First-principles data

Calculations on the reaction Mo(CO)5* + H2 → Mo(CO)4(H2)* + CO on methylated amorphous SiO2 (a model of SiOCH), with 2.8 Si-CH3 and 1.4 OH per nm², carrying the product of Mo(CO)6 → Mo(CO)5* + CO (1.45 nm² cell, gas at 10 Pa) with transition-state theory on r2SCAN+rVV10 (remark: not checked against measurements; one patch of a glass that a learned potential made; the ligand could probably leave far faster unaided; the slab may have a lower form) yield a log10 of the net rate per site in s⁻¹, ignoring competing reactions (150 °C) of -9.9, a log10 of the net rate per site in s⁻¹, ignoring competing reactions (250 °C) of -6.7, a log10 of the net rate per site in s⁻¹, ignoring competing reactions (350 °C) of -4.6 and a log10 of the net rate per site in s⁻¹, ignoring competing reactions (450 °C) of -3.0. With optB88-vdW//r2SCAN+rVV10, we obtain for H2 adsorbed on a full inhibitor layer of butanethiol (bound by BuSH + OH* → C4H9S* + H2O; 4.1 per nm²) on Mo native oxide, modeled as a-MoO₃ with 4.1 OH/nm² (A = 1.46 nm² per cell) (remark: r2SCAN+rVV10 missed its lab check on layers' densities and losses; one patch of a glass that a learned potential made) a molecular adsorption energy (negative if bound) of -0.10 eV. With rev-vdW-DF2//r2SCAN+rVV10, we obtain for the reaction Ru(PhEt)(Et-chd) → Ru(PhEt)* + Et-chd (Ru(PhEt)(Et-chd) = (1-ethyl-1,4-cyclohexadiene)(ethylbenzene)ruthenium) on amorphous InGaZnO4 with 6.9 OH per nm² (1.16 nm² cell) (remark: r2SCAN+rVV10 missed its lab check on barriers; a lower path may exist; crowded by its periodic images; one patch of a glass that a learned potential made; the saddle may be that of another motion; the slab has a lower form) an activation barrier (from the adsorbed state) of 1.57 eV. With r2SCAN+rVV10, we obtain for the reaction SiMe2(NMe2)2 → SiMe2(NMe2)* + NMe2* (SiMe2(NMe2)2 = bis(dimethylamino)dimethylsilane) on clean c-TaN(100), distorted (A = 1.54 nm² per cell) (remark: not checked against measurements; a structure isn't fully relaxed; the ideal slab's distortion is peculiar to this cell) a reaction energy (from the separated reactants to the adsorbed products) of -2.47 eV.